Simulation summary

1. C7H6N2S3 in #14: r2SCAN+rVV10 C 2p electron count per atom (filled states) 2.6, band center ε_2p − E_VBM of occupied C states -6.07 eV, H 1s electron count per atom (filled states) 0.5, band center ε_1s − E_VBM of occupied H states -7.60 eV, N 2p electron count per atom (filled states) 4.1, band center ε_2p − E_VBM of occupied N states -6.09 eV
2. Li3MnU2Se6 in #12: r2SCAN Mn 3d electron count per atom (filled states) 5.3, centroid of the occupied Mn 3d PDOS (EF = 0) -3.89 eV, U 6d electron count per atom (filled states) 2.3, U 5f electron count per atom (filled states) 3.0, centroid of the occupied U 5f PDOS (EF = 0) -0.91 eV, Se 4p electron count per atom (filled states) 4.7
3. CeMn4S8 in R-3m: r2SCAN Ce 5d electron count per atom (filled states) 1.9, Ce 4f electron count per atom (filled states) 1.1, centroid of the occupied Ce 4f PDOS (EF = 0) -1.18 eV, Mn 3d electron count per atom (filled states) 5.3, centroid of the occupied Mn 3d PDOS (EF = 0) -3.55 eV, S 3p electron count per atom (filled states) 4.7
4. CaY3Ag4 in #123: r2SCAN Y 4d electron count per atom (filled states) 2.2, centroid of the occupied Y 4d PDOS (EF = 0) -1.78 eV, Ag 4d electron count per atom (filled states) 9.8, centroid of the occupied Ag 4d PDOS (EF = 0) -5.14 eV
5. Sc5CuIn4 in #123: r2SCAN In 5p electron count per atom (filled states) 2.5, centroid of the occupied In 5p PDOS (EF = 0) -2.56 eV
6. C5H13ClN2O2S in #11: r2SCAN+rVV10 N 2p electron count per atom (filled states) 3.6, band center ε_2p − E_VBM of occupied N states -5.81 eV, S 3p electron count per atom (filled states) 1.4, band center ε_3p − E_VBM of occupied S states -6.62 eV, Cl 3p electron count per atom (filled states) 5.7, band center ε_3p − E_VBM of occupied Cl states -0.44 eV
7. Ba3Sn2Sb4 in #15: r2SCAN+rVV10 Ba 5p electron count per atom (filled states) 6.0, band center ε_5p − E_VBM of occupied Ba states -13.56 eV, Sn 5s electron count per atom (filled states) 1.4, band center ε_5s − E_VBM of occupied Sn states -7.70 eV, Sn 5p electron count per atom (filled states) 2.5, Sb 5s electron count per atom (filled states) 1.7
8. Ca3Pd2Sb3 in Cmcm: r2SCAN Pd 4d electron count per atom (filled states) 9.5, centroid of the occupied Pd 4d PDOS (EF = 0) -3.16 eV, Sb 5s electron count per atom (filled states) 1.7, centroid of the occupied Sb 5s PDOS (EF = 0) -9.70 eV, Sb 5p electron count per atom (filled states) 4.2, centroid of the occupied Sb 5p PDOS (EF = 0) -2.93 eV
9. Rb3AlH6 in #225: r2SCAN Rb 4p electron count per atom (filled states) 6.0, band center ε_4p − E_VBM of occupied Rb states -10.81 eV, Al 3p electron count per atom (filled states) 2.2, band center ε_3p − E_VBM of occupied Al states -2.24 eV, H 1s electron count per atom (filled states) 1.4, band center ε_1s − E_VBM of occupied H states -1.61 eV
10. BaAgSn2 in Cmcm: r2SCAN Ba 5p electron count per atom (filled states) 6.0, centroid of the occupied Ba 5p PDOS (EF = 0) -13.81 eV, Ag 4d electron count per atom (filled states) 9.8, centroid of the occupied Ag 4d PDOS (EF = 0) -5.08 eV, Sn 5s electron count per atom (filled states) 1.6, centroid of the occupied Sn 5s PDOS (EF = 0) -7.20 eV
11. Zr6AuIn in #123: r2SCAN In 5p electron count per atom (filled states) 2.6, centroid of the occupied In 5p PDOS (EF = 0) -2.17 eV
12. CePtAl4Ge2 in #166: r2SCAN Al 3p electron count per atom (filled states) 2.0, centroid of the occupied Al 3p PDOS (EF = 0) -4.08 eV, Ge 4s electron count per atom (filled states) 1.3, centroid of the occupied Ge 4s PDOS (EF = 0) -8.77 eV, Ge 4p electron count per atom (filled states) 3.1, centroid of the occupied Ge 4p PDOS (EF = 0) -2.78 eV
13. RbNa2GaO3 in Cmcm: r2SCAN O 2p electron count per atom (filled states) 5.2, band center ε_2p − E_VBM of occupied O states -1.12 eV
14. Bi2Si2O7 in C2/m: r2SCAN O 2p electron count per atom (filled states) 5.1, band center ε_2p − E_VBM of occupied O states -3.46 eV
15. Sr6RhAg in #163: r2SCAN Rh 4d electron count per atom (filled states) 9.2, centroid of the occupied Rh 4d PDOS (EF = 0) -1.81 eV, Ag 4d electron count per atom (filled states) 9.9, centroid of the occupied Ag 4d PDOS (EF = 0) -5.20 eV
16. Y2RhIr3Ga4 in P-4m2: r2SCAN Y 4d electron count per atom (filled states) 1.8, centroid of the occupied Y 4d PDOS (EF = 0) -2.90 eV, Rh 4d electron count per atom (filled states) 8.4, centroid of the occupied Rh 4d PDOS (EF = 0) -2.52 eV, Ir 5d electron count per atom (filled states) 8.1, centroid of the occupied Ir 5d PDOS (EF = 0) -2.71 eV